Simulation summary

| compound | space group | case | theory | remark | result |
|---|---|---|---|---|---|
| TaV3Ga2C2 | P3m1 | - | MACE-MPA-0 (machine-learned potential) | - | B_0 187 GPa |
| tetragonal ordered ZnSe0.8Te0.2 | I-4m2 | - | HSE06 | - | lowest optical phonon frequency at Γ (imaginary shown as negative) 48.25 1/cm |
| tetragonal LaSnY2 | P4/mmm | - | PBEsol | - | volume 29.0 Å3/atom |
| Hf3ScAg4 | I4mm | - | MACE-MPA-0 (machine-learned potential) | - | G_Hill 48.82 GPa; Hill-averaged Young's modulus 127.8 GPa; elastic stiffness c11 199.8 GPa; elastic stiffness c12 44.19 GPa; elastic stiffness c13 95.06 GPa; elastic stiffness c33 138.1 GPa |
| ZrNbBi | I4/mmm | - | HSE06 | without LO-TO splitting | highest-frequency Γ mode without LO–TO splitting 224 1/cm |
| triclinic Br5ClInLi2Rb | P1 | at 4 gigapascals | r2SCAN | - | lattice parameter a 6.418 angstrom; unit-cell edge length b 6.517 angstrom; lattice parameter c 8.046 angstrom; ρ_calc 4.043 g/cm³; mean nearest-neighbor separation 2.586 angstrom; shortest Rb–X distance (X in the first shell) 2.974 angstrom |
| orthorhombic C2HfNb2 | Immm | - | HSE06 | - | calculated band gap 0.00 eV |
| tetragonal GeLaPRu2 | I4mm | +1% isotropic strain within the (001) plane | vdW-DF-C09 | - | density of electronic states g(E) within roughly 0.2 eV on either side of the Fermi level 0.432 states/eV per atom; E_strain 3.063 meV atom⁻¹; average in-plane stress (σ_xx + σ_yy)/2 (tensile > 0) 2.971 GPa |
| beta-Ga2O3 | - | -1% isotropic strain within the (001) plane | GFN1-xTB (tight binding) | - | E_strain 1.726 meV atom⁻¹; average in-plane stress (σ_xx + σ_yy)/2 (tensile > 0) -2.547 GPa |
| PbSi3C3Sn | Pm | - | PET-OMAD-S (machine-learned potential) | doubtful: it relaxed to a cell whose proportions differ from the given one's by over 8% | lowest optical phonon frequency at Γ (imaginary shown as negative) 76.14 1/cm |
| tetragonal LaSi3Zn | I-4m2 | - | MACE-MPA-0 (machine-learned potential) | - | volume 19.1 Å3/atom |
| rhombohedral Co3MoSi4 | R3 | - | r2SCAN | - | lowest optical phonon frequency at Γ (imaginary shown as negative) 147.6 1/cm |
| Sn2GePb5 | P3m1 | - | LAK | - | density of electronic states g(E) within roughly 0.2 eV on either side of the Fermi level 0.233 states/eV per atom |
| rhombohedral Au2CuInSn2 | R3m | fixed AgInAu2Sn2 cell | PBEsol | - | ρλ along the c-axis 13.64 10⁻¹⁶ Ω m² |
| YMn2Ge2 | I4/mmm | - | PBEsol | - | formation enthalpy -0.53 eV/atom |
| hexagonal KLiTe | P-6m2 | - | PBEsol | - | G_Hill 12.29 GPa; Hill-averaged Young's modulus 30.42 GPa; elastic stiffness c11 47.39 GPa; elastic stiffness c12 15.57 GPa; elastic stiffness c13 6.25 GPa |